r²SCAN run on Ti2W3 [R-3m] finished: density of states within about 0.2 eV of the Fermi level = 1.075 states/eV per atom
rev-vdW-DF2 run on TaWN [P4/nmm], (1 0 0) surface plane, film 6.1 angstroms in thickness finished: density of states within about 0.2 eV of the Fermi level = 0.711 states/eV per atom
HSE12s+SOC run on Mg2Au3Ag4 [C2/m] finished: density of states within about 0.2 eV of the Fermi level = 0.213 states/eV per atom
r2SCAN+rVV10 run on TiMnSe4 [C2/m], two-dimensional (2D) nanosheet, layer number N = 1 finished: density of states within about 0.2 eV of the Fermi level = 0.248 states/eV per atom, spin polarisation near the Fermi level = 74.81 %, largest spin moment on one atom = 3.312 μB
HSE06 run on Zr2CoGa [P21/m], (110) surface, 9.1 Å film finished: density of states within about 0.2 eV of the Fermi level = 0.607 states/eV per atom
vdW-DF3-opt2 run on Ta5Ni8 [R-3m], (10-11) surface plane, film 12.2 angstroms in thickness finished: density of states within about 0.2 eV of the Fermi level = 0.937 states/eV per atom
PBEsol run on La2SbO2 [I4/mmm], (1 0 1) surface plane, film 7.7 angstroms in thickness (remark: doubtful: the cells may differ in a second way, such as a distortion that only some of them made, so their differences needn't come from the stated change) finished: density of states within about 0.2 eV of the Fermi level = 0.260 states/eV per atom
r²SCAN run on EuZnSbF [P4/nmm] finished: density of states within about 0.2 eV of the Fermi level = 2.035 states/eV per atom, spin polarisation near the Fermi level = 99.01 %, largest spin moment on one atom = 6.552 μB
r2SCAN+rVV10 run on Nb4VMn5 [P4/mmm], (1 1 0) surface plane, film 8.5 angstroms in thickness (remark: doubtful) finished: density of states within about 0.2 eV of the Fermi level = 0.675 states/eV per atom, spin polarisation near the Fermi level = -4.54 %, largest spin moment on one atom = 3.133 μB
LDA run on MnSnSe4 [P2/m], two-dimensional (2D) nanosheet, 2 ML finished: density of states within about 0.2 eV of the Fermi level = 0.364 states/eV per atom, spin polarisation near the Fermi level = 0.14 %, largest spin moment on one atom = 2.883 μB
r²SCAN run on In2Au2Sn [P-3m1], (10-10) surface plane, film 11.9 angstroms in thickness finished: density of states within about 0.2 eV of the Fermi level = 0.456 states/eV per atom
r²SCAN run on Y5ScCu4 [P4/mmm], (1 1 0) surface plane, film 7.3 angstroms in thickness finished: density of states within about 0.2 eV of the Fermi level = 1.100 states/eV per atom